Calculated properties

amorphous InGaO_x (In/Ga = 1/5), Ga atom (bonded to 4 O; 2.90 Å from the defect) at an O vacancy holding two H (charge 0; as two H on metals; the missing O was bonded to 1 In and 2 Ga; nearest metals Ga at 1.6 Å, Ga at 2.1 Å, In at 2.4 Å, Ga at 3.2 Å and Ga at 3.6 Å) by r2SCAN meta-GGA (remark: not checked against measurements; a learned potential made the glass; with the core hole its sign may differ) → initial-state Ga 1s binding energy relative to the average for gallium in the defect-free film -0.19 eV, defect-induced initial-state shift in the Ga 1s binding energy of the same atom 0.02 eV
amorphous In-Ga-Zn oxide (In:Ga:Zn = 1:4:1), Ga atom (bonded to 4 O; 3.91 Å from the defect) at an O vacancy holding two H (charge +2; as one H on metal and a hydroxyl; the missing O was bonded to 2 Ga and 1 Zn; nearest metals Ga at 1.9 Å, Ga at 2.2 Å, Zn at 2.6 Å, Ga at 3.0 Å and Ga at 3.6 Å) by r2SCAN meta-GGA (remark: not checked against measurements; a learned potential made the glass; without the cell's charged background, about 0.2 eV higher per unit of positive charge; with the core hole its sign may differ) → initial-state Ga 1s binding energy relative to the average for gallium in the defect-free film 0.24 eV, defect-induced initial-state shift in the Ga 1s binding energy of the same atom -0.03 eV
amorphous GaZnO_x (Ga/Zn = 2/1), Ga atom (with a share of the trapped electrons; neighbours O at 1.91, 1.94, 1.96 and 2.05 Å; nearest metal Zn at 2.59 Å; 1.55 Å from the defect) at an O vacancy (charge 0; the missing O was bonded to 2 Ga and 1 Zn; nearest metals Zn at 1.5 Å, Ga at 1.6 Å, Ga at 1.8 Å, Ga at 3.1 Å and Ga at 3.3 Å) by r2SCAN meta-GGA (remark: not checked against measurements; a learned potential made the glass; with the core hole its sign may differ) → initial-state Ga 1s binding energy relative to the average for gallium in the defect-free film 0.01 eV, defect-induced initial-state shift in the Ga 1s binding energy of the same atom 0.16 eV